{"formula": "ordered BiBr1.5Cl1.5", "case": "2D form", "xc": "WC", "remark": "doubtful: it includes the strain energy of another functional's geometry", "ΔE_mix vs. isostructural 2D BiBr3 and 2D BiCl3 [meV atom⁻¹]": 0.980}
{"formula": "ordered BiBr2.5Cl0.5", "case": "2D form", "xc": "r2SCAN", "remark": "doubtful: the cell and its end members may not have kept one structure", "ΔE_mix vs. isostructural 2D BiBr3 and 2D BiCl3 [meV atom⁻¹]": 0.526}